Calculated properties

Within r2SCAN ΔSCF, a hydroxyl's O at interstitial H (charge -1; with two electrons trapped on metals) in amorphous In-Ga-O with In:Ga = 1:1 (remark: a learned potential made the glass; without the cell's charged background, about 0.2 eV higher per unit of positive charge; some sites may ionize in a larger cell; some sites aren't minima in HSE06; most sites include a lasting rearrangement of the glass; most sites are probably less stable than at charge +1) is found to have a mean O 1s binding-energy shift of the 7 sites coordinated by 1 In and 1 Ga, referenced to the mean for O in the defect-free film of 0.90 eV. Within HSE06 ΔSCF, an O atom (bonded to 2 Si at 1.65 to 1.66 Å with an angle of 144°; 5.8 Å from the defect's centre; 0.1 Å into the Si0.75Ge0.25 from the Si0.75Ge0.25/SiO2 interface at the channel's upper face) at interstitial H (charge 0; spin moment 1 μB; 1.4 Å into the amorphous SiO2 from the Si0.75Ge0.25/SiO2 interface at the channel's upper face) in a stack of HfO2/SiO2/Si0.75Ge0.25(001) (channel strained to Si) (remark: atoms' shifts narrowly missed their lab check; one small model of the interface; the alloy is an ordered stand-in; the mean of any spin-split line; includes this model's interface dipole) is found to have an O 1s XPS chemical shift from the mean line inside the amorphous SiO2 on the top face of the channel in the defect-free stack of -1.02 eV. Al on Zr's site next to Ta on Hf's site in HfZrO4 (Pc) (polar orthorhombic phase, Hf and Zr in alternate (001) planes, charge -2, atom: O with 1 Al at 1.92 Å, 1 Ta at 1.98 Å and 1 Zr at 2.21 Å, 1.9 Å from the defect) was studied in HSE06 ΔSCF on r2SCAN geometries (remark: such values missed their lab check), where its O 1s XPS chemical shift vs. the equivalent site in the defect-free crystal equals -0.14 eV and its ΔEB(O 1s) relative to the perfect-crystal O site average equals -0.38 eV. An O atom (bonded to H and C; donating an H bond to O) of intact adsorbed acetic acid on hydroxylated m-HfO2(-111) surface with terminal OH, bridging OH and H2O coverages of 2.3, 2.3 and 2.3 nm⁻² (areal coverage of 0.76 per square nanometer) was studied in r2SCAN ΔSCF on r2SCAN+rVV10 geometries (remark: not checked against measurements; at best metastable, as a reacted form is lower), where its change in oxygen 1s binding energy from that of oxygen bonded to hydrogen and carbon in AcOH vapor equals -2.06 eV, its initial-state contribution to the O 1s XPS shift relative to O bonded to H and C in the isolated AcOH molecule equals -0.18 eV and its final-state contribution to the O 1s core-level shift vs. gas-phase AcOH O bonded to H and C equals -1.88 eV. Within r2SCAN ΔSCF on HSE06 geometries, an O atom (bonded to 1 Al at 1.90 Å and 2 Hf at 2.15 to 2.19 Å; bonded to the added Al; 1.8 Å into the monoclinic HfO2 from the interface) at an O vacancy with 2 Al in place of 2 Hf beside it (charge -2; 1.3 Å into the monoclinic HfO2 from the interface) in a stack of monoclinic HfO2(001) slab supported on non-crystalline SiO2 (remark: atoms' shifts narrowly missed their lab check; one small model of the interface; includes a wider rearrangement of the stack) is found to have an O 1s CLS vs. the same atom with the defect absent of -0.51 eV. Within PBEsol ΔSCF on r2SCAN geometries, an added O atom (bonded to 4 Pt at 2.00 to 2.07 Å; 2.9 Å into the electrode from the electrode's outer plane) at interstitial O (2.9 Å into the electrode from the electrode's outer plane) in a stack of Pt(111)/a-HfO2/Pt(111) (remark: atoms' shifts narrowly missed their lab check; one small model of the interface; the stack has a lower, rebuilt form; includes a wider rearrangement of the stack; the shift's zero is unsure by a few tenths of an eV; includes this model's interface dipole) is found to have an O 1s binding energy shift with respect to the average in defect-free amorphous HfO2 at 3–5.5 Å from the metal of 1.50 eV, an initial-state component of the O 1s CLS vs. the mean line in defect-free a-HfO2 at 3–5.5 Å from the metal of 3.29 eV and an O 1s final-state shift relative to the mean line of defect-free amorphous HfO2 between 3 and 5.5 Å from the metal of -1.79 eV. An O atom (bonded to 1 Al at 1.74 Å and 1 Zr at 1.89 Å with an angle of 126°; bonded to the added Al; 0.5 Å into the orthorhombic Hf0.5Zr0.5O2 from the interface) at an O vacancy with 2 Al in place of Hf and Zr beside it (charge -2; 1.0 Å into the orthorhombic Hf0.5Zr0.5O2 from the interface) in a stack of orthorhombic Hf0.5Zr0.5O2(100) slab supported on non-crystalline SiO2 was studied in HSE06 ΔSCF (remark: atoms' shifts narrowly missed their lab check; one small model of the interface; the alloy is an ordered stand-in), where its ΔEB(O 1s) relative to the mean defect-free o-Hf0.5Zr0.5O2 line equals -1.23 eV. Within r2SCAN ΔSCF, a hydrogen–yttrium defect pair (H(i)–Y(Ge)) in alpha-quartz GeO2 (charge 0, atom: O with 1 H at 0.99 Å, 1 Ge at 1.80 Å and 1 Y at 2.30 Å, 1.0 Å from the defect) (remark: such values missed their lab check) is found to have a change in oxygen 1s binding energy from its perfect-crystal value of 1.44 eV, an O 1s BE shift due to initial-state effects, relative to the perfect lattice of 0.89 eV and a final-state term of the O 1s CLS (referenced to the defect-free bulk) of 0.55 eV.